First-principles data

LAK on r2SCAN geometries predicts that a Ga atom (bonded to 5 O; 3.28 Å from the defect) at an O vacancy (charge +2; the missing O was bonded to 2 In and 1 Ga; nearest metals In at 2.1 Å, In at 2.7 Å, Ga at 3.0 Å, Ga at 3.1 Å and Ga at 3.2 Å) in amorphous In-Ga oxide (In:Ga = 1:1) (remark: such values missed their lab check; a learned potential made the glass; includes a lasting rearrangement of the glass) has a nuclear quadrupole coupling constant C_Q of ⁷¹Ga of -8.9 MHz.

rev-vdW-DF2 gives CH3CHCH adsorbed on CoSi2(110) exposing both Co and Si atoms a total net Bader charge summed over the adsorbate atoms of -0.79 e, an adsorption-induced work function change at a coverage of one adsorbate per 1.21 nm² of -0.38 eV and a highest harmonic vibrational frequency of the adsorbate of 3023 cm⁻¹.

rev-vdW-DF2 gives CH3C(CH2)CH2* → CH3C(CH)CH2* + H* on Mo(321) (remark: this method missed its lab check) an activation barrier relative to the adsorbed reactant of 0.84 eV.

TASK on r2SCAN+rVV10 geometries gives a shorted capacitor of wurtzite AlN (0001) between W(110) electrodes (10 cation planes thick, bcc W strained to fit the film, abrupt single-domain model) (remark: not checked against measurements) an out-of-plane electric field in the film (negative when opposite to the polarization) of 4.1 MV/cm.

scalar-relativistic r2SCAN predicts that a pair of neutral He and Ge atoms in vacuum (lowest electronic state found, relative to the separate atoms) (remark: not checked against measurements) has an interaction potential at an internuclear distance of 0.07 Å of 7812.2 eV, an interaction potential at an internuclear distance of 0.1 Å of 4582.8 eV, an interaction potential at an internuclear distance of 0.125 Å of 3201.5 eV, an interaction potential at an internuclear distance of 0.15 Å of 2336.2 eV, an interaction potential at an internuclear distance of 0.2 Å of 1340.2 eV and an interaction potential at an internuclear distance of 0.25 Å of 823.9 eV.

LDA gives Pca2₁ HfO2 with an uncompensated oxygen-vacancy concentration of 3.12% of the O sublattice ((111) film at 0% biaxial strain, Hf32O62 cell) (remark: not checked against measurements) an a-axis lattice constant of 5.181 Å, a cell length b of 4.974 Å and a lattice constant c of 4.976 Å.

r2SCAN+rVV10 gives an unsupported 6-cation-layer (001) slab cleaved from ferroelectric o-ZrO2 (Pca21) (polar axis c, at -3% biaxial strain, bare, faces named by its polarization as cut) (remark: not checked against measurements) an in-plane σ_bulk parallel to the 4.91 Å cell edge at the same strain (σ > 0 in tension) of -14.49 GPa, a bulk in-plane stress normal to the 4.91 Å cell axis at the film's strain (negative if compressive) of -15.93 GPa and an absolute in-plane shear stress of the equally strained bulk along the 4.91 Å lattice vector of 0.03 GPa.

PBEsol predicts that zinc cluster (n = 5) on a bare TiN(111) substrate with an titanium-terminated surface (lowest flat-lying form) (remark: includes a change of the slab's own moment; the slab's magnetism may be an artefact) has a smallest Zn-Zn separation within the cluster of 2.63 Å, a minimum distance to surface Ti atoms of 2.51 Å, a sum of the Bader charges of the cluster atoms of -2.28 e, a total Hirshfeld spin moment of the cluster of 0.0 μB and a cluster–substrate binding energy excluding the relaxation of the detached cluster (positive = bound) of 9.30 eV.

r2SCAN gives magnesium on the gallium site with added hydrogen near the interface of a-HfO2 on a-InGa3Zn2O8 (2.9 Å into the amorphous InGa3Zn2O8 from interface 1) (remark: one site in one model; a metastable level in HSE06; the same calculation in HSE06 missed its lab check) a (+1/0) charge transition level above the a-InGa3Zn2O8 VBM of 0.30 eV.

r2SCAN-D4//ωB97X-D3(BJ) gives gaseous SnOI2 (name: diiodooxotin) (remark: not checked against measurements; probably a little low, as the bonds to iodine come out too short) a vertical first electron affinity of 1.78 eV and an anion vertical detachment energy of 3.65 eV.

rev-vdW-DF2 with spin-orbit coupling predicts that a 5-layer stack of WS2 in AbA CaC BcB CaC AcA stacking (sites lettered from the bottom, anions in capitals) (remark: not checked against measurements) has an average electrostatic potential at the atoms of layer 2 relative to those of layer 1 (layers numbered from the bottom) of 68.5 mV, an average electrostatic potential at the atoms of layer 3 relative to those of layer 2 (layers numbered from the bottom) of 60.3 mV, an average electrostatic potential at the atoms of layer 4 relative to those of layer 3 (layers numbered from the bottom) of -60.4 mV and an average electrostatic potential at the atoms of layer 5 relative to those of layer 4 (layers numbered from the bottom) of -9.1 mV.

PBEsol predicts that (Gd, Ta) co-doped monoclinic ZrO2 (P21/c) with 12.5% Gd and 12.5% Ta on the cation sites (stress-free, one quasi-random Zr24Gd4Ta4O64 cell) (remark: not checked against measurements) has an energy difference from the polar Pca2_1 phase, E − E(Pca2_1) of -31.3 meV per formula unit.

r2SCAN-D4/SMD//B3LYP-D4 gives the aqueous reaction Si(OH)(CH3)3 + H2O → CH4 + Si(OH)2(CH3)2 (undissociated molecules at 1 mol/L in pure water, no explicit solvent) (remark: checked against only a few measurements) a G(products) − G(reactants) at 25 °C of -109.3 kJ mol⁻¹.

r2SCAN+rVV10 gives CF over Ir(111) partly covered by a (2×2) O adlayer of one-quarter monolayer in fcc threefold hollows (coverage 0.98 per nm², intact) (remark: not checked against measurements; at best metastable, as a reacted form is lower in r2SCAN+rVV10; a bond of the surface opens) an electronic adsorption energy ΔE_ads, exothermic negative of -5.55 eV.

transition-state theory on rev-vdW-DF2//r2SCAN+rVV10 gives the etch step (*O)3SiF + H2O(g) + H2O(g) → (*O)2SiF(OH) + *OH + H2O(g) (H2O breaking the Si-O back bond, with a second H2O as the proton's relay) on SiO2 (amorphous, OH surface density 4.1/nm²) (at the Si that starts bonded to F at 1.58, O at 1.60, O at 1.61 and O at 1.63 Å, whose 1.61 Å bond breaks, 1.45 nm² cell) (remark: r2SCAN+rVV10 missed its lab check on barriers; a higher saddle may lie on the way; one patch of a glass that a learned potential made; one site of one small amorphous model; other bonds change too; the reference surface relaxed to a lower form; the surface is metastable, as it has a lower form) a log10 of the forward rate constant (s⁻¹) at 25 °C, starting from the adsorbed reactant of -2.2, a log10 of the forward rate constant (s⁻¹) at 250 °C, starting from the adsorbed reactant of 2.8 and a log10 of the forward rate constant (s⁻¹) at 600 °C, starting from the adsorbed reactant of 5.3.

PBE0-D3(BJ)//ωB97X-D3(BJ) predicts that the gas-phase electron-impact dissociative ionization CuCl(C2H4) + e⁻ → Cl⁺ + Cu(C2H4) + 2e⁻ (remark: not checked against measurements) has a thermochemical threshold at 0 K of 18.05 eV.

r2SCAN+rVV10 predicts that a single Co adatom on fcc Co(100) (remark: this method missed its lab check on barriers) has an Ed (hopping, easiest direction) of 0.597 eV and an exchange diffusion barrier with a surface atom of 1.726 eV.

HISS gives O-deficient site (V_O) with added S close to the a-Al2O3/a-InGaZnO4 interface (0.2 Å into the amorphous InGaZnO4 from interface 1) (remark: one site in one model; the glass itself may hold the carrier; the same calculation in HSE06 missed its lab check) a (+2/0) charge transition level above the a-InGaZnO4 VBM of 2.70 eV.

HSE06 predicts that Pb on Al's site in CuAu-ordered GaAlAs2 in P-4m2 (an ordered alloy) (remark: spin-orbit coupling matters here, and is left out; a charge may not be stable; this method missed its lab check) has a trap level Et − Ev (0/-) of 1.80 eV and a trap depth Ec − Et (0/-) of 0.04 eV.

ωB97M-V//PBE0-D3(BJ) predicts that gaseous Co(Me-amd)2 (Me-amd: N,N'-dimethylacetamidinate) (remark: a ground state's spin is unsure) has an energy of the doublet relative to the quartet of 27.7 kJ/mol.

PBE0-D3(BJ)/SMD//B3LYP-D4 gives the reaction of HBr with GeH2(OH)–SGeH3 (model compound for GeS2) that cleaves the Ge–S linkage in aqueous solution (3 further explicit waters, etchant at 1 mol/L, its parts already together, direct path with no adduct) (remark: this method missed its lab check; the change with temperature is unreliable) a log10 of the pseudo-first-order Eyring rate constant per bond in s⁻¹ at 80 °C and 1 mol/L preassociated etchant of 1.7.

optB88-vdW//rev-vdW-DF2 predicts that the reaction Ru(C6H6)(tmm)(g) + 2 (CH3)3CNH2(g) → Ru(s) + 8 C2H4(g) + 2 HCN(g) (tmm: trimethylenemethane) (remark: this method missed its lab check, putting depositions too far uphill) has an electronic contribution to the reaction energy of 7.31 eV, a free energy change of the reaction at 200 °C, 1 bar of each gas of 0.98 eV, a free energy change of the reaction at 300 °C, 1 bar of each gas of -0.19 eV and a free energy change of the reaction at 400 °C, 1 bar of each gas of -1.35 eV.

ωB97X-D3(BJ) predicts that the gas-phase oxidative-addition pathway from Ni(PF3)3 + SiH2Cl2 to NiH(SiHCl2)(PF3)3 (remark: the bond is only partly broken in the product) has an internuclear distance R(Si-H) of the ruptured bond in the reaction product of 1.65 Å, a MBO of the broken Si–H bond in the product of 0.52, a new Ni–Si bond length in the product of 2.30 Å, a Ni–Si Mayer bond order in the product (new bond) of 0.60, a new Ni–H bond length in the product of 1.54 Å and a Ni–H Mayer bond order in the product (new bond) of 0.43.

r2SCAN gives interstitial molecular O2 in amorphous indium zinc oxide (In:Zn = 1:3) (remark: a learned potential made the glass; not checked against measurements, and a related check on crystals missed) a standard deviation of the (0/-2) charge transition level across sites adjacent to voids of 0.16 eV, a standard deviation of the (0/-1) charge transition level across sites adjacent to voids of 0.31 eV and a standard deviation of the (-1/-2) charge transition level across sites adjacent to voids of 0.14 eV.

ωB97M-V/SMD//B3LYP-D4 predicts that the second transition state in the aqueous cleavage of the Si-O bond of Si(OSiH3)(CH3)2-OSiH3 (a cluster model of a low-k organosilicate) by OH⁻ (3 further explicit waters, etchant at 1 mol/L, associative path; at this point: Si-O breaks) has a Si(central)–O(leaving) Wiberg index of 0.23, a central Si atomic charge (IAO) of 1.65 e and a leaving-oxygen IAO charge of -1.05 e.

HSE06 on r2SCAN geometries predicts that an O atom (bonded to 2 In and 2 Ga at 1.96 to 2.17 Å) in amorphous InGaZnO4 (defect-free, quenched sample 7) (remark: such values missed their lab check; a learned potential made the glass) has a C_Q (e²qQ/h) of ¹⁷O of 1.40 MHz.

r2SCAN+rVV10//rev-vdW-DF2 gives RhCl(ads) → Rh(ads) + Cl(ads) on O-covered Rh(211) (7.5 O atoms/nm²) (1.07 nm² cell) (remark: the same calculation in rev-vdW-DF2 missed its lab check on clean surfaces' barriers; the layer rearranges into a higher form than its reference, and a lower one may exist; the barrier may be far too high, as the path may not begin at the reactant's lowest pose; the surface itself rearranges; the slab's lower magnetic state isn't used) an activation barrier relative to the adsorbed reactant of 0.77 eV.

HSE06 (partly with r2SCAN force constants) + T-matrix and Boltzmann transport gives F on O's site in monoclinic HfO2 in P21/c (threefold O site, charge +1, no free-carrier scattering, 1e20 defects/cm³, 300 K, relaxation-time approximation) (remark: the same calculation in r2SCAN missed its lab check on dopants that give free carriers; the defect's scattering is probably a little low; the host's anharmonic force constants fit less well than usual) a ν at 50% cumulative κL of 2.3 THz and a phonon MFP at 50% thermal conductivity accumulation of 42 nm.

PBEsol on rescaled r2SCAN geometries gives an isolated [110] wire in vacuum, 0.82 nm in diameter, of MoSi2 in I4/mmm (18 atoms per repeat, as Mo6Si12) (remark: functionals differ widely on its moments; its moments gain little, and may vanish with more k-points) a highest atom-resolved magnetic moment of 0.00 μB.

r2SCAN-D4/SMD//B3LYP-D4 predicts that the aqueous cleavage of the B-N bond of B(OH)2-NHBH2 (a cluster model of boron nitride) by acid hydrolysis with H3O⁺ (3 further explicit waters, etchant at 1 mol/L, associative path) (remark: this method missed its lab check; probably too high, as the hydronium must stay beside the bond) has a ΔG‡ at 25 °C (maximum rise in G from the reactants or any prior minimum) of 94.5 kJ mol⁻¹ and a common logarithm of the transition-state theory (TST) rate per bond per second in 1 molar etchant at 25 °C of -3.8.

LDA + Landauer transport gives the fcc Cu(111) / D022 Al3V(112) junction (listed from the bottom up, matched at 19:4 surface cells, strained by up to 2%, each crystal's close-packed rows turned from the last one's by 23°) (remark: the same calculation in r2SCAN missed its lab check on sharp joins of pure metals; an idealized interface; sensitive to the cell, as the crystal has few channels; its magnetic state is unsure) a spin-up resistance-area product of 18.4 fΩ m² and a spin-resolved specific resistance (spin down) of 18.3 fΩ m².

LAK on r2SCAN geometries predicts that an O atom (neighbours In at 2.15 Å (which has 6 O), In at 2.18 Å (5 O), In at 2.20 Å (4 O), In at 2.56 Å (6 O); 3.33 Å from the defect) at an O vacancy (charge +1; the missing O was bonded to 3 In; nearest metals In at 2.1 Å, In at 2.5 Å, In at 2.6 Å, In at 3.1 Å and In at 3.3 Å) in amorphous In-Zn oxide (In:Zn = 5:1) (remark: a learned potential made the glass; it may ionize in a larger cell; this form is never the stable one in HSE06) has a l = 0 component of the spin population in the atom's PAW augmentation sphere of 0.008 electrons and an α minus β p-electron population in the atom's PAW sphere of 0.056 electrons.